First-principles data

Compound; Case; Functional; Remark; Result
gas-phase insertion Al(CH3CH(CH3)O)(CH3)2 + GeH2 → Al(CH3CH(CH3)O)(GeH2CH3)(CH3); -; ωB97X-D3(BJ); -; "Hirshfeld charge on the Al in the product 0.52 e; Hirshfeld charge on the Ge in the product 0.12 e"
MFM capacitor at 0 V (ferroelectric: Pca21 Hf0.5Zr0.5O2 (111), both electrodes: Ir (111)); 6 cation planes thick, ordered alloy, fcc Ir strained to fit the film, abrupt single-domain model, polarization counted from cubic fluorite, with 1/2 O removed and 1/2 F added for each outermost cation at its top interface, polarized away from the top interface; LDA on r2SCAN+rVV10 geometries; not checked against measurements; out-of-plane electric field in the film (negative if it opposes the polarization) 2.7 MV/cm